Task: estimate the PBE+U linear response, Monte Carlo result for K2NiPdF6 (space group P4/m) (transition: Néel).
Answer: linear-response Néel temperature T_N 404 K

Q: What does DFT-r2SCAN give for Na2NiAs2 (space group Cmcm)?
A: The E_f is -0.47 eV per atom.

Task: estimate the DFT-r2SCAN result for BaZrSe3 (space group Pnma).
Answer: magnetization M 0.00 μB per atom

Task: estimate the DFT-r2SCAN result for NaGd(CN2)2 (space group R-3m).
Answer: V/N 14.7 Å³ per atom